ωB97M-V/SMD//B3LYP-D4 gives aqueous In(OH)2(H2O)-SbH2 (before any attack on the bond shown by the dash) a In-Sb Wiberg bond order (bond to the leaving group) of 0.98, an intrinsic atomic orbital charge on the central In of 1.25 e, an intrinsic atomic orbital charge on the leaving Sb of 0.10 e, a HOMO energy of -8.595 eV and a LUMO energy (may be a diffuse state) of 0.283 eV.
ωB97M-V/SMD//B3LYP-D4 gives the third transition state for In–Sb bond cleavage in In(OH)2(H2O)-SbH2 (InSb cluster model) by HCl in water (3 further explicit waters, etchant at 1 mol/L, its parts already together, a path on which the metal first binds the new group; at this point: In-Sb breaks) (remark: the vibrations don't confirm a saddle) a In-Sb Wiberg bond order (bond to the leaving group) of 0.26, an intrinsic atomic orbital charge on the central In of 1.41 e and an intrinsic atomic orbital charge on the leaving Sb of 0.43 e.
ωB97M-V/SMD//B3LYP-D4 predicts that the reaction intermediate for cleavage of the In–Sb bond in In(OH)2(H2O)-SbH2 (InSb cluster model) by HBr in aqueous solution (3 further explicit waters, etchant at 1 mol/L, its parts already together, direct path with no adduct; at this point: with the bond whole and no new group other than water on the metal) has a In-Sb Wiberg bond order (bond to the leaving group) of 0.67, an intrinsic atomic orbital charge on the central In of 1.41 e and an intrinsic atomic orbital charge on the leaving Sb of 0.62 e.
ωB97M-V/SMD//B3LYP-D4 gives the intermediate in the aqueous oxidation of the In-Sb bond of In(OH)2(H2O)-SbH2 (a cluster model of InSb) by H2O2 (3 further explicit waters, etchant at 1 mol/L, multistep oxidation; at this point: with the bond whole and a new group other than water on the metal) a In-Sb Wiberg bond order (bond to the leaving group) of 1, an intrinsic atomic orbital charge on the central In of 1.19 e and an intrinsic atomic orbital charge on the leaving Sb of 0.12 e.
ωB97M-V/SMD//B3LYP-D4 gives transition state 2 of the In(OH)2(H2O)-SbH2 + OH⁻ reaction in aqueous solution (In–Sb scission, cluster model of InSb) (3 further explicit waters, etchant at 1 mol/L, hydrolysis; at this point: H transfer) a In-Sb Wiberg bond order (bond to the leaving group) of 0.04, an intrinsic atomic orbital charge on the central In of 1.56 e and an intrinsic atomic orbital charge on the leaving Sb of -0.17 e.
ωB97M-V/SMD//B3LYP-D4 gives the second reaction intermediate (IM2) in the aqueous-phase In–Sb scission of the InSb model cluster In(OH)2(H2O)-SbH2 by HCl (3 further explicit waters, etchant at 1 mol/L, its parts already together, a path on which the metal first binds the new group; at this point: with the bond whole and a new group other than water on the metal) a In-Sb Wiberg bond order (bond to the leaving group) of 0.46, an intrinsic atomic orbital charge on the central In of 1.33 e, an intrinsic atomic orbital charge on the leaving Sb of 0.52 e and a In-Cl Wiberg bond order (new bond) of 0.68.
ωB97M-V/SMD//B3LYP-D4 gives the third transition state in the aqueous oxidation of the In-Sb bond of InCl2(H2O)-SbH2 (a cluster model of InSb) by H2O2 (3 further explicit waters, etchant at 1 mol/L, multistep oxidation; at this point: In-Sb breaks) (remark: the vibrations don't confirm a saddle) a In-Sb Wiberg bond order (bond to the leaving group) of 0.18, an intrinsic atomic orbital charge on the central In of 1.29 e and an intrinsic atomic orbital charge on the leaving Sb of 0.86 e.
ωB97M-V/SMD//B3LYP-D4 predicts that aqueous InCl2(H2O)-SbH2 (before any attack on the bond shown by the dash) has a In-Sb Wiberg bond order (bond to the leaving group) of 1, an intrinsic atomic orbital charge on the central In of 0.97 e, an intrinsic atomic orbital charge on the leaving Sb of 0.18 e, a HOMO energy of -8.753 eV and a LUMO energy (may be a diffuse state) of 0.060 eV.
ωB97M-V/SMD//B3LYP-D4 gives TS2 for aqueous In–Sb hydrolysis of InCl2(H2O)-SbH2 (InSb cluster model) by H2O (3 further explicit waters, in pure water, hydrolysis; at this point: In-Sb breaks) a In-Sb Wiberg bond order (bond to the leaving group) of 0.22, an intrinsic atomic orbital charge on the central In of 1.26 e and an intrinsic atomic orbital charge on the leaving Sb of 0.41 e.